DFT results

HSE06-D3(BJ)//r2SCAN+rVV10 with a CCSD(T) cluster correction gives the reaction O-MoCl4* + AlHMe2 → O-MoHCl3* + AlMe2Cl (ligand swap with a co-reactant; following O-H* + MoCl5 → O-MoCl4* + HCl; the grafted Mo is bonded to one O of the surface) on silanol-terminated SiO2(101) in the α-cristobalite structure, αOH = 4.9 OH/nm² (single silanols only) (lateral cell area of 1.63 nm²) (remark: not checked against measurements; a lower path may exist) an activation barrier (from the adsorbed state) of 0.07 eV, a transition-state energy (relative to the separated reactants) of -1.76 eV, a reverse barrier (from the adsorbed products) of 0.41 eV and an overall barrier (largest rise from any state to a later one, desorption included) of 1.18 eV.

HSE06-D3(BJ)//r2SCAN+rVV10 predicts that the reaction BuSH → SBu* + H* (by S-H scission; BuSH = butanethiol) on amorphous HfO2 with 6.7 F per nm² (1.19 nm² cell) (remark: r2SCAN+rVV10 missed its lab check on barriers; includes a rearrangement of the surface; one patch of a glass that a learned potential made; the slab has a lower form) has an activation barrier (from the adsorbed state) of 0.80 eV.